1. KV3Te3 in P-1, (001) surface: r²SCAN+rVV10 surface energy 0.3 J m⁻²
2. WFeSi in F-43m, No. 216: r2SCAN crystal density 10.62 g/cm3, E_hull (compound itself excluded from the hull) 97 meV per atom, crystal binding energy relative to isolated atoms 5.93 eV/atom
3. Sr8Ru15As16 in P-4m2, (001) surface: r2SCAN surface energy 0.7 J m⁻²
4. Ba2CaCrO6 in Fm-3m, No. 225: r²SCANh ΔEf -2.6 eV/atom
5. LaMgGa in P-62m, No. 189: r2SCAN shear modulus 37 GPa, modulus of elasticity 90 GPa
6. LaScGe3 in P63/mmc: PBEsol shear modulus 49 GPa, modulus of elasticity 122 GPa
7. Y2O2Se (01-11) in P-3m1, No. 164: r2SCAN surface energy 0.7 J m⁻²
8. Ti5Si3O in P63/mcm, (11-21) surface: r2SCAN surface energy 2.2 J m⁻²
9. Ba7Ca16CdBr48 in P31m, No. 157: r²SCAN0 ΔEf -2.4 eV/atom
10. Na3VO4 in I-42m: r2SCAN ΔEf -2.3 eV/atom; vs measured: Na3VO4 (phase not stated): formation enthalpy = -420 kcal/mol (298 K)
11. YCoAl in Pnma, (101) surface: RPBE energy of nitrogen adsorption with the revised Perdew–Burke–Ernzerhof (RPBE) functional -1.18 eV
12. Zr3TaN4 in Pm-3m, No. 221: r²SCAN+rVV10 ΔEf -1.8 eV/atom
13. Mg7Zn5O12 in P4/mmm, No. 123: HISS HISS-predicted energy gap 4.81 eV, calculated smallest vertical gap relative to the band gap Eg, both from HISS 1.21 eV
14. AsSe2 in C2, No. 5: DD-r²SCANH with spin-orbit coupling calculated band gap 1.7 eV
15. MgNi in P4/nmm, No. 129: r2SCAN V/N 15 Å³/atom
16. MoO(PO4) in P4/n: HSE06 calculated band gap 2.9 eV
17. Cu4O4N in P-1, (001) surface: r²SCAN+U+rVV10 VBM depth below vacuum 5.2 eV
18. Bi2Cr3O12 in C2/c, No. 15: r²SCAN+rVV10 net magnetic moment μ 0.0 μB/atom
19. Ag3VTe4 in P-43m, No. 215: HSE06 calculated band gap 1.2 eV
20. LuAgS2 (01-15) in R-3m, No. 166: r2SCAN surface energy 0.5 J m⁻²
21. SbP4O12 in P-1, No. 2: r²SCAN+rVV10 net magnetic moment μ 0.0 μB/atom
22. Hf3Nb4N8 in P63/mmc, (10-11) surface: r2SCAN surface energy 2.4 J m⁻²
23. CsY2CuTeSe3 in Cmcm, No. 63: HSE06 calculated direct band gap 2.11 eV, calculated band gap including spin-orbit coupling 1.76 eV
24. In3O4F (0001) in P-3, No. 147: band alignment in G0W0 (on r²SCAN's bands) G0W0 ionization potential 9.72 eV, depth of the G0W0 conduction band minimum below the vacuum level at the most stable surface 6.64 eV
25. Zr5Pb3 in P63/mcm, No. 193: r²SCAN+rVV10 net magnetic moment μ 0.0 μB/atom
26. Ga3O(NO2)3(NO3)4 in R3, No. 146: r2SCAN ΔEf -0.6 eV/atom
27. Fe4Pd7Ga in Pmmm: r2SCAN (remark: the magnetic order is undecided) net magnetic moment μ 0.0 μB/atom
28. TiGe2O6 (210) in Pbcn, No. 60: r2SCAN surface energy 1.3 J m⁻²
29. Zn2GaPN4 in P21, No. 4, Cu_Ga defect: the study of a defect (r²SCAN, against HSE06's band edges) defect formation enthalpy at mid-gap EF under the growth conditions most favourable to the defect 3.11 eV
30. KCu3O4 in Cmmm: r²SCAN+U+rVV10 max. atomic moment 0.58 μ_B, net magnetization 0.00 T, energy of the lowest non-ferromagnetic order relative to the ferromagnetic state -64.5 meV per magnetic atom
31. SrCuF4 in Pnma, No. 62: r²SCAN+rVV10 ΔEf -3.0 eV/atom
32. W3O8(SO4) in P1, No. 1: HSE06+D3 net magnetic moment μ 0.0 μB/atom